1. wurtzite gallium(III) nitride, Be-for-Ga substitution paired with a N monovacancy, net spin 0 μB at charge +2 and 1 μB at charge +1: HSE06 + one-dimensional multiphonon theory (remark: one charge is never the lowest (negative U); such values missed their lab check badly, and real capture can be far faster) direct multiphonon capture cross-section at 300 K (hole capture at charge +1) 5e-18 cm², direct multiphonon capture cross-section at 150 K (hole capture at charge +1) 1e-18 cm², direct multiphonon capture cross-section at 450 K (hole capture at charge +1) 9.4e-18 cm², direct multiphonon capture coefficient at 300 K (hole capture at charge +1) 5e-11 cm³/s, activation energy of the capture cross-section near 300 K (hole capture at charge +1) 0.05 eV
2. anatase TiO2 [I41/amd], vacancy of Ti, net spin 1 μB at charge -3 and 0 μB at charge -4: DD-r2SCAN + one-dimensional multiphonon theory with HSE06 coupling (remark: one charge is never the lowest (negative U); such values missed their lab check badly, and real capture can be far faster) direct multiphonon capture cross-section at 300 K (electron capture at charge -3) 1e-20 cm²
3. 4H-SiC [P63mc], Si on C's site next to interstitial O, on the quasi-cubic site of C, net spin 1 μB at charge +1 and 0 μB at charge 0: HISS + one-dimensional multiphonon theory with HSE06 coupling (remark: one charge is never the lowest (negative U); other routes probably dominate; such values missed their lab check badly, and real capture can be far faster) direct multiphonon capture cross-section at 300 K (electron capture at charge +1) 1.6e-19 cm²
4. diamond cubic elemental silicon, In on a lattice site paired with Cr in an interstitial position, net spin 4 μB at charge +1 and 5 μB at charge 0: r2SCAN + one-dimensional multiphonon theory with HSE06 coupling (remark: from an extrapolated curve; other routes probably dominate; such values missed their lab check badly, and real capture can be far faster) direct multiphonon capture cross-section at 300 K (hole capture at charge 0) 7.1e-16 cm²
5. zincblende gallium(III) arsenide, N-for-As substitution paired with an As monovacancy, net spin 0 μB at charge +1 and 1 μB at charge 0: r2SCAN + one-dimensional multiphonon theory with HSE06 coupling (remark: one charge is never the lowest (negative U); the carrier changes its orbital on the way; such values missed their lab check badly, and real capture can be far faster) direct multiphonon capture cross-section at 300 K (hole capture at charge 0) 1.2e-14 cm²
6. indium gallium zinc oxide (InGaZnO4) [P2/m], Al-for-Zn substitution paired with an In monovacancy, with its cations ordered, on the In site with 6 O neighbours at a mean 2.19 Å, net spin 2 μB at charge 0 and 1 μB at charge -1: DD-r2SCAN + one-dimensional multiphonon theory with HSE06 coupling (remark: one charge is never the lowest (negative U); the same atoms are lower as another defect; the spin is unsure; from an extrapolated curve; such values missed their lab check badly, and real capture can be far faster) direct multiphonon capture cross-section at 300 K (electron capture at charge 0) 1.2e-18 cm²
7. beta-gallia, Br-for-O substitution, on the O site with 3 Ga neighbours at a mean 1.91 Å, net spin 1 μB at charge +2 and 0 μB at charge +1: HSE06 + one-dimensional multiphonon theory (remark: one charge is never the lowest (negative U); the host also self-traps holes; the repulsion is overstated; such values missed their lab check badly, and real capture can be far faster) direct multiphonon capture cross-section at 300 K (hole capture at charge +1) 6.4e-22 cm², direct multiphonon capture cross-section at 450 K (hole capture at charge +1) 1.7e-20 cm², direct multiphonon capture coefficient at 300 K (hole capture at charge +1) 3.9e-15 cm³/s, activation energy of the capture cross-section near 300 K (hole capture at charge +1) 0.23 eV
8. monoclinic HfO2 [P21/c], Nb on Hf's site next to interstitial H, net spin 1 μB at charge +1 and 0 μB at charge 0, in a metastable form at charge +1: HISS + one-dimensional multiphonon theory with HSE06 coupling (remark: a lower electronic state was found; one vibration describes it poorly; the host also self-traps holes; such values missed their lab check badly, and real capture can be far faster) direct multiphonon capture cross-section at 300 K (hole capture at charge 0) 1.9e-18 cm²
9. beta-trisilicon tetranitride [P63/m], O-for-N substitution paired with a N monovacancy, on the N site with 3 Si neighbours at a mean 1.73 Å and the N site with 3 Si neighbours at a mean 1.74 Å, net spin 0 μB at charge -2 and 1 μB at charge -3: HISS + one-dimensional multiphonon theory with HSE06 coupling (remark: the repulsion is overstated; such values missed their lab check badly, and real capture can be far faster) direct multiphonon capture cross-section at 300 K (electron capture at charge -2) 8.4e-21 cm²
10. monoclinic ZrO2 [P21/c], Tc on Zr's site, net spin 1 μB at charge -4 and 0 μB at charge -5: HISS + one-dimensional multiphonon theory with HSE06 coupling (remark: one charge is never the lowest (negative U); the repulsion is overstated; such values missed their lab check badly, and real capture can be far faster) direct multiphonon capture cross-section at 300 K (electron capture at charge -4) 4.4e-22 cm²
11. alpha-aluminium oxide [R-3c], Ge-for-Al substitution paired with an O monovacancy, net spin 1 μB at charge 0 and 0 μB at charge -1: HSE06 + one-dimensional multiphonon theory (remark: depends on where the coupling is taken; such values missed their lab check badly, and real capture can be far faster) direct multiphonon capture cross-section at 300 K (electron capture at charge 0) 4.3e-16 cm², direct multiphonon capture cross-section at 150 K (electron capture at charge 0) 4.4e-16 cm², direct multiphonon capture cross-section at 450 K (electron capture at charge 0) 5.3e-16 cm², direct multiphonon capture coefficient at 300 K (electron capture at charge 0) 8.1e-09 cm³/s, activation energy of the capture cross-section near 300 K (electron capture at charge 0) 0.01 eV
12. rutile germanium oxide [P42/mnm], Y-for-Ge substitution, net spin 2 μB at charge +1 and 1 μB at charge 0: DD-r2SCAN + one-dimensional multiphonon theory with HSE06 coupling (remark: from an extrapolated curve; such values missed their lab check badly, and real capture can be far faster) direct multiphonon capture cross-section at 300 K (hole capture at charge 0) 7.9e-15 cm²